Within DFT-r2SCAN, CeCoIn₅ in P4/mmm is found to have an occupation n_5s per In atom of 1.1, an occupied In 5s band center relative to the Fermi level of -5.59 eV, an occupation n_5p per In atom of 1.9 and an occupied In 5p band center relative to the Fermi level of -3.05 eV.
LaRhPtGa₂ in P4/nmm was studied in DFT-r2SCAN, where its occupation n_5d per La atom equals 2.0, its occupied La 5d band center relative to the Fermi level equals -2.83 eV, its occupation n_4f per La atom equals 0.2, its occupied La 4f band center relative to the Fermi level equals -1.98 eV, its occupation n_4d per Rh atom equals 8.4 and its occupied Rh 4d band center relative to the Fermi level equals -2.56 eV.
Within r²SCAN+U, ZnCoGeO4 in Cmcm is found to have an occupation n_3d per Zn atom of 9.9, a centre of gravity of the occupied Zn 3d states with respect to the top of the valence band of -5.28 eV, an occupation n_3d per Co atom of 7.2, a centre of gravity of the occupied Co 3d states with respect to the top of the valence band of -2.43 eV, an occupation n_4s per Ge atom of 0.5 and a centre of gravity of the occupied Ge 4s states with respect to the top of the valence band of -8.02 eV.
La₂NiFeO₆ in C2/m was studied in r²SCAN+U, where its occupation n_5d per La atom equals 1.1, its occupied La 5d band center relative to the Fermi level equals -3.64 eV, its occupation n_4f per La atom equals 0.2, its occupied La 4f band center relative to the Fermi level equals -2.76 eV, its occupation n_3d per Ni atom equals 8.1 and its occupied Ni 3d band center relative to the Fermi level equals -3.76 eV.
SrPuO₂(SeO₃)₂ in P-1 was studied in r²SCAN+U, where its occupation n_6d per Pu atom equals 1.5, its centre of gravity of the occupied Pu 6d states with respect to the top of the valence band equals -3.89 eV, its occupation n_5f per Pu atom equals 4.8, its centre of gravity of the occupied Pu 5f states with respect to the top of the valence band equals -2.18 eV, its occupation n_4p per Se atom equals 2.1 and its centre of gravity of the occupied Se 4p states with respect to the top of the valence band equals -4.49 eV.
Within r²SCAN+rVV10, Cs3Li2Br5 in Imm2 is found to have an occupation n_5p per Cs atom of 6.0, a centre of gravity of the occupied Cs 5p states with respect to the top of the valence band of -6.81 eV, an occupation n_4p per Br atom of 5.8 and a centre of gravity of the occupied Br 4p states with respect to the top of the valence band of -0.95 eV.
Within DFT-r2SCAN, KPt2S3 in R-3m is found to have an occupation n_3p per K atom of 6.0, a centre of gravity of the occupied K 3p states with respect to the top of the valence band of -13.81 eV, an occupation n_5d per Pt atom of 8.6, a centre of gravity of the occupied Pt 5d states with respect to the top of the valence band of -2.72 eV, an occupation n_3p per S atom of 4.5 and a centre of gravity of the occupied S 3p states with respect to the top of the valence band of -3.35 eV.
Within DFT-r2SCAN, TiRhIrZn in F-43m is found to have an occupation n_3d per Ti atom of 2.8, an occupied Ti 3d band center relative to the Fermi level of -3.12 eV, an occupation n_4d per Rh atom of 8.4, an occupied Rh 4d band center relative to the Fermi level of -3.25 eV, an occupation n_5d per Ir atom of 8.2 and an occupied Ir 5d band center relative to the Fermi level of -3.41 eV.
C₁₄H₁₂CdN₆O₆ in P2₁/c was studied in r²SCAN+rVV10, where its occupation n_4d per Cd atom equals 10, its centre of gravity of the occupied Cd 4d states with respect to the top of the valence band equals -6.90 eV, its occupation n_2p per C atom equals 2.3, its centre of gravity of the occupied C 2p states with respect to the top of the valence band equals -5.58 eV, its occupation n_2p per O atom equals 4.9 and its centre of gravity of the occupied O 2p states with respect to the top of the valence band equals -3.98 eV.
Within DFT-r2SCAN, Ce₂ONSe in P3m1 is found to have an occupation n_2p per N atom of 3.8, an occupied N 2p band center relative to the Fermi level of -2.63 eV, an occupation n_4p per Se atom of 4.5 and an occupied Se 4p band center relative to the Fermi level of -2.92 eV.
Within r²SCAN+rVV10, BaAg₂BiSb in P4/nmm is found to have an occupation n_5p per Ba atom of 6.0, an occupied Ba 5p band center relative to the Fermi level of -13.85 eV, an occupation n_4d per Ag atom of 9.8, an occupied Ag 4d band center relative to the Fermi level of -4.87 eV, an occupation n_6s per Bi atom of 1.9 and an occupied Bi 6s band center relative to the Fermi level of -10.95 eV.
AcPtH2 in R-3m was studied in DFT-r2SCAN, where its occupation n_6d per Ac atom equals 1.9, its occupied Ac 6d band center relative to the Fermi level equals -3.68 eV, its occupation n_5f per Ac atom equals 0.4, its occupied Ac 5f band center relative to the Fermi level equals -3.72 eV, its occupation n_5d per Pt atom equals 8.9 and its occupied Pt 5d band center relative to the Fermi level equals -3.88 eV.
Ca2CrNbO6 in P21/c was studied in r²SCAN+U, where its occupation n_3d per Cr atom equals 4.1, its centre of gravity of the occupied Cr 3d states with respect to the top of the valence band equals -2.29 eV, its occupation n_4d per Nb atom equals 2.6, its centre of gravity of the occupied Nb 4d states with respect to the top of the valence band equals -4.64 eV, its occupation n_2p per O atom equals 5.1 and its centre of gravity of the occupied O 2p states with respect to the top of the valence band equals -3.13 eV.
RbTlMn₂Br₈ in P-3 was studied in r²SCAN+U+rVV10, where its occupation n_4p per Rb atom equals 6.0, its centre of gravity of the occupied Rb 4p states with respect to the top of the valence band equals -9.69 eV, its occupation n_6s per Tl atom equals 1.2, its centre of gravity of the occupied Tl 6s states with respect to the top of the valence band equals -6.38 eV, its occupation n_6p per Tl atom equals 1.4 and its occupation n_3d per Mn atom equals 5.2.
Within r²SCAN+rVV10, Co2PdTe6 in P-31m is found to have an occupation n_5p per Te atom of 4.1 and an occupied Te 5p band center relative to the Fermi level of -3.38 eV.
LaPt₂InSi in P4/nmm was studied in DFT-r2SCAN, where its occupation n_5s per In atom equals 1.1, its occupied In 5s band center relative to the Fermi level equals -5.85 eV, its occupation n_5p per In atom equals 2.1, its occupied In 5p band center relative to the Fermi level equals -3.12 eV, its occupation n_3p per Si atom equals 2.8 and its occupied Si 3p band center relative to the Fermi level equals -4.11 eV.
Within DFT-r2SCAN, shannonite (dilead oxide carbonate) is found to have an occupation n_2p per O atom of 4.8 and a centre of gravity of the occupied O 2p states with respect to the top of the valence band of -2.96 eV.
Within DFT-r2SCAN, LaYCo2Ge4 in Amm2 is found to have an occupation n_3d per Co atom of 8.0, an occupied Co 3d band center relative to the Fermi level of -1.62 eV, an occupation n_4s per Ge atom of 1.4, an occupied Ge 4s band center relative to the Fermi level of -8.91 eV, an occupation n_4p per Ge atom of 2.9 and an occupied Ge 4p band center relative to the Fermi level of -3.23 eV.
CaMnTi(PO₄)₃ in Cc was studied in r²SCAN+U, where its occupation n_3d per Mn atom equals 4.8, its centre of gravity of the occupied Mn 3d states with respect to the top of the valence band equals -3.89 eV, its occupation n_3d per Ti atom equals 1.9, its centre of gravity of the occupied Ti 3d states with respect to the top of the valence band equals -5.11 eV, its occupation n_3p per P atom equals 1.0 and its centre of gravity of the occupied P 3p states with respect to the top of the valence band equals -6.21 eV.
Within r²SCAN+U, LiNbO3-type nickel titanium trioxide is found to have an occupation n_3d per Ni atom of 8.2, a centre of gravity of the occupied Ni 3d states with respect to the top of the valence band of -2.53 eV, an occupation n_3d per Ti atom of 1.9, a centre of gravity of the occupied Ti 3d states with respect to the top of the valence band of -3.55 eV, an occupation n_2p per O atom of 5.0 and a centre of gravity of the occupied O 2p states with respect to the top of the valence band of -2.95 eV.
V5S8 in P-1 was studied in DFT-r2SCAN, where its occupation n_3d per V atom equals 3.7, its occupied V 3d band center relative to the Fermi level equals -2.37 eV, its occupation n_3p per S atom equals 4.6 and its occupied S 3p band center relative to the Fermi level equals -3.61 eV.
Within DFT-r2SCAN, Nb12PdAl3 in Pmmm is found to have an occupation n_4d per Nb atom of 4.3, an occupied Nb 4d band center relative to the Fermi level of -1.93 eV, an occupation n_4d per Pd atom of 9.0, an occupied Pd 4d band center relative to the Fermi level of -4.20 eV, an occupation n_3p per Al atom of 2.2 and an occupied Al 3p band center relative to the Fermi level of -2.55 eV.
Within DFT-r2SCAN, ZrZn₃ in Pmmn is found to have an occupation n_4d per Zr atom of 3.7, an occupied Zr 4d band center relative to the Fermi level of -1.59 eV, an occupation n_3d per Zn atom of 9.9 and an occupied Zn 3d band center relative to the Fermi level of -7.36 eV.
Rb₃Ag₂NiBr₉ in P-3m1 was studied in r²SCAN+U+rVV10, where its occupation n_4p per Rb atom equals 6.0, its occupied Rb 4p band center relative to the Fermi level equals -9.79 eV, its occupation n_4d per Ag atom equals 9.6, its occupied Ag 4d band center relative to the Fermi level equals -3.73 eV, its occupation n_3d per Ni atom equals 8.3 and its occupied Ni 3d band center relative to the Fermi level equals -3.89 eV.